Simulation summary

| Compound | System | Method | Remark | Result |
|---|---|---|---|---|
| ring fragment cyclo[CCHCHCHCH] adsorbed on the Al-terminated NiAl(100) facet | - | rev-vdW-DF2 | - | adsorbate net charge from Bader charge analysis -1.55 e; ΔWF on adsorption, 1.0 nm² per adsorbate -0.32 eV; largest harmonic frequency of the adsorbed species 3122 cm⁻¹ |
| AlCl4* on Al-terminated D0₂₃ (tI16) ZrAl3(110) | - | rev-vdW-DF2 | - | adsorbate net charge from Bader charge analysis -2.09 e; ΔWF on adsorption, 1.47 nm² per adsorbate 0.46 eV; largest harmonic frequency of the adsorbed species 310 cm⁻¹ |
| OH on the clean SrO-terminated tetragonal SrTiO3(001) surface | adsorbed without dissociation, 0.83/nm² | r2SCAN+rVV10 | the real surface's reconstruction is left out | Q_Bader(adsorbate), net -0.62 e; vacuum level shift upon adsorption 0.38 eV; unsigned net spin moment of the adsorbate by Hirshfeld population analysis 0.29 μ_B |
| SiH3SiH2 adsorbed on Rh(111) precovered with 2.5 Me-amd per nm² | 1.57 nm² cell, Me-amd: N,N'-dimethylacetamidinate | rev-vdW-DF2 | an adsorbate has partly split | adsorbate net charge from Bader charge analysis 1.26 e; ΔWF on adsorption 0.02 eV; largest harmonic frequency of the adsorbed species 2055 cm⁻¹ |
| IrH(CO)4 adsorbed on Ir(111) precovered with 7.8 O per nm² | 1.03 nm² cell | rev-vdW-DF2 | the layer rearranges into a higher form than its reference, and a lower one may exist; an adsorbed state may be short-lived | adsorbate net charge from Bader charge analysis -0.01 e; ΔWF on adsorption -0.45 eV; largest harmonic frequency of the adsorbed species 2081 cm⁻¹ |
| atomically adsorbed iodine on Cl-covered CoSi2(111) (Si-terminated, initial Cl coverage 9.0 per nm²) | periodic surface cell of 1.12 square nanometres | rev-vdW-DF2 | the surface itself rearranges; the layer rearranges into a higher form than its reference, and a lower one may exist; may include a further rebuilding of the surface | adsorbate net charge from Bader charge analysis -0.31 e; ΔWF on adsorption -0.22 eV; largest harmonic frequency of the adsorbed species 125 cm⁻¹ |
| MoO2Cl2 on the GaN(0001) surface with three Cl atoms per four top-layer Ga | adsorbed without dissociation, 0.95/nm² | r2SCAN+rVV10 | distant slab atoms move, so it may depend on the cell's size; the slab has an unscreened polarization field | Q_Bader(adsorbate), net -0.08 e; vacuum level shift upon adsorption 0.20 eV |
| atomic H adsorbed on Ru(10-15) precovered with 2.4 PhEt per nm² | 1.69 nm² cell, PhEt: ethylbenzene | rev-vdW-DF2 | - | adsorbate net charge from Bader charge analysis -0.23 e; ΔWF on adsorption 0.05 eV; largest harmonic frequency of the adsorbed species 1378 cm⁻¹ |
| Pt(CH2CHCH2)2 adsorbed on Si-terminated PtSi(011) (axes b < a < c) precovered with 17.7 Pt per nm² | 1.58 nm² cell | rev-vdW-DF2 | the surface itself rearranges | adsorbate net charge from Bader charge analysis 0.16 e; ΔWF on adsorption -0.92 eV; largest harmonic frequency of the adsorbed species 3069 cm⁻¹ |
| β-Si3N4(0001) with 6.0 Si-H and 6.0 NH per nm² and adsorbed HBr | adsorbed without dissociation, 0.67/nm² | r2SCAN+rVV10 | at best metastable, as a reacted form is lower in r2SCAN+rVV10 | Q_Bader(adsorbate), net -0.10 e; vacuum level shift upon adsorption 0.56 eV |
| H adsorbed at the Si termination of IrSi(011) (b < a < c axis convention) in the presence of 8.9 pre-adsorbed CH3 per nm² | periodic surface cell of 1.57 square nanometres | rev-vdW-DF2 | the layer has a lower arrangement that the search missed | adsorbate net charge from Bader charge analysis -0.09 e; ΔWF on adsorption -0.03 eV; largest harmonic frequency of the adsorbed species 2146 cm⁻¹ |
| AlI/Al-terminated θ-CuAl2(001) with 15.7 Al nm⁻² preadsorbed | periodic surface cell of 1.46 square nanometres | rev-vdW-DF2 | the surface itself rearranges | adsorbate net charge from Bader charge analysis -0.14 e; ΔWF on adsorption 0.32 eV; largest harmonic frequency of the adsorbed species 304 cm⁻¹ |
| CH3 on Si-terminated NbSi2(10-12) with 9.1 Cl atoms per nm² preadsorbed | periodic surface cell of 1.53 square nanometres | rev-vdW-DF2 | the surface itself rearranges; the layer rearranges into a higher form than its reference, and a lower one may exist; the layer has a lower arrangement that the search missed; the search may have missed a lower arrangement of the layer; may include a further rebuilding of the surface | adsorbate net charge from Bader charge analysis -0.58 e; ΔWF on adsorption -0.01 eV; largest harmonic frequency of the adsorbed species 3066 cm⁻¹ |
| Si2H6 on Si-terminated NiSi2(111) with 15.6 Ni atoms per nm² preadsorbed | periodic surface cell of 1.15 square nanometres | rev-vdW-DF2 | the surface itself rearranges; an adsorbate has partly split | adsorbate net charge from Bader charge analysis 0.24 e; ΔWF on adsorption -0.15 eV; largest harmonic frequency of the adsorbed species 2114 cm⁻¹ |
| N2 adsorbed on amorphous HfO2 with 6.7 F per nm² | coverage 0.84 per nm², intact | r2SCAN+rVV10 | one small patch, and a learned potential made the glass; the surface is metastable, as it has a lower form | Q_Bader(adsorbate), net 0.03 e; vacuum level shift upon adsorption -0.24 eV |
| MoI(ads) on Mo3Si(110) with Si termination and a precoverage of 11.8 Si/nm² | periodic surface cell of 1.35 square nanometres | rev-vdW-DF2 | the surface itself rearranges | adsorbate net charge from Bader charge analysis 0.01 e; ΔWF on adsorption 0.30 eV; largest harmonic frequency of the adsorbed species 216 cm⁻¹ |
| atomic I on I-precovered (5.2 nm⁻²) Ni/Si-terminated NiSi(111) | periodic surface cell of 1.16 square nanometres | rev-vdW-DF2 | the layer rearranges into a higher form than its reference, and a lower one may exist | adsorbate net charge from Bader charge analysis -0.43 e; ΔWF on adsorption -0.09 eV; largest harmonic frequency of the adsorbed species 127 cm⁻¹ |
| Al(C2H5)3 on Al-terminated Al3Ta(110) with 5.0 I atoms per nm² preadsorbed | periodic surface cell of 1.4 square nanometres | rev-vdW-DF2 | an adsorbed state may be short-lived | adsorbate net charge from Bader charge analysis -0.05 e; ΔWF on adsorption 0.21 eV; largest harmonic frequency of the adsorbed species 2983 cm⁻¹ |
| SiH3SiH2 adsorbed on Mo(321) already carrying 5.4 I adatoms per square nanometre | periodic surface cell of 1.11 square nanometres | rev-vdW-DF2 | an adsorbate has partly split; an adsorbed state may be short-lived | adsorbate net charge from Bader charge analysis -0.75 e; ΔWF on adsorption 0.01 eV; largest harmonic frequency of the adsorbed species 2122 cm⁻¹ |
| SiH2CH3 adsorbed on (112)-oriented, Si-terminated tetragonal MoSi2 after prior adsorption of 12.1 O atoms/nm² | periodic surface cell of 1.24 square nanometres | rev-vdW-DF2 | the surface itself rearranges; the layer has a lower arrangement that the search missed; may include a further rebuilding of the surface | adsorbate net charge from Bader charge analysis 0.21 e; ΔWF on adsorption -0.23 eV; largest harmonic frequency of the adsorbed species 3029 cm⁻¹ |
| Al(CH3)2 adsorbed on (110)-oriented, Al/Ir-terminated IrAl after prior adsorption of 7.8 Cl atoms per nm² | periodic surface cell of 1.02 square nanometres | rev-vdW-DF2 | - | adsorbate net charge from Bader charge analysis 0.86 e; ΔWF on adsorption -0.15 eV; largest harmonic frequency of the adsorbed species 3020 cm⁻¹ |
| NH2 adsorbed on OH-terminated Si(111), with one OH on each top Si atom | adsorbed without dissociation, 0.87/nm² | r2SCAN+rVV10 | an idealized termination; some Bader basins are ill defined | Q_Bader(adsorbate), net -0.78 e |
| MoCl5* on bixbyite Y2O3(111) fluorinated with 3.1 bridging F per nm² | adsorbed without dissociation, 0.52/nm² | r2SCAN+rVV10 | - | Q_Bader(adsorbate), net -0.54 e; vacuum level shift upon adsorption 0.89 eV; unsigned net spin moment of the adsorbate by Hirshfeld population analysis 1.02 μ_B |
| CH2CCHCO adsorbed on RuAl(110) exposing both Al and Ru atoms | - | rev-vdW-DF2 | - | adsorbate net charge from Bader charge analysis -1.65 e; ΔWF on adsorption, 1.01 nm² per adsorbate -0.30 eV; largest harmonic frequency of the adsorbed species 3038 cm⁻¹ |
| SiHI2 adsorbed on Si-terminated MnP-type RhSi(011) (axes b < a < c) precovered with 4.4 PF3 per nm² | periodic surface cell of 1.58 square nanometres | rev-vdW-DF2 | - | adsorbate net charge from Bader charge analysis 0.09 e; ΔWF on adsorption -0.09 eV; largest harmonic frequency of the adsorbed species 2182 cm⁻¹ |
| hexafluoroacetylacetone (enol) adsorbed on bare Ta(110) | coverage 0.81 per nm², intact | r2SCAN+rVV10 | - | Q_Bader(adsorbate), net -2.21 e; adsorbate-induced work-function shift, Δφ -0.17 eV |
| CH3CH2CH2CH2 adsorbed on Si-terminated TiSi(210) (axes b < c < a) | - | rev-vdW-DF2 | - | adsorbate net charge from Bader charge analysis -0.65 e; ΔWF on adsorption, 0.97 nm² per adsorbate -0.65 eV; largest harmonic frequency of the adsorbed species 3014 cm⁻¹ |
| N(CH3)2 on Al-terminated Al3Ti(110) with 8.6 C atoms per nm² preadsorbed | periodic surface cell of 1.4 square nanometres | rev-vdW-DF2 | the surface itself rearranges; the layer rearranges into a lower form than its reference; the layer has a lower arrangement that the search missed; may include a further rebuilding of the surface | adsorbate net charge from Bader charge analysis -0.87 e; ΔWF on adsorption -0.36 eV; largest harmonic frequency of the adsorbed species 2985 cm⁻¹ |
| Ni(CH2CHCH)/Ni2Al3(10-11) (Al-terminated) | - | rev-vdW-DF2 | - | adsorbate net charge from Bader charge analysis -2.70 e; ΔWF on adsorption, 1.21 nm² per adsorbate 0.12 eV; largest harmonic frequency of the adsorbed species 3012 cm⁻¹ |
| adsorbed MoO2Cl2 on Ge(111):Cl with every surface Ge site bearing one Cl | adsorbed without dissociation, 0.80/nm² | r2SCAN+rVV10 | - | Q_Bader(adsorbate), net 0.00 e; vacuum level shift upon adsorption 0.17 eV |
| WF6 adsorbed on low-cristobalite SiO2(101) with a surface OCH3 density of 4.9 nm⁻² | adsorbed without dissociation, 0.61/nm² | r2SCAN+rVV10 | - | Q_Bader(adsorbate), net -0.03 e; vacuum level shift upon adsorption 0.27 eV |
| Mo(NH3)(PF3)3 adsorbed on Mo/N-terminated β-Mo2N(001) | - | rev-vdW-DF2 | some starts fell apart, so it may be short-lived | adsorbate net charge from Bader charge analysis -0.84 e; ΔWF on adsorption, 1.62 nm² per adsorbate 0.64 eV; largest harmonic frequency of the adsorbed species 3407 cm⁻¹ |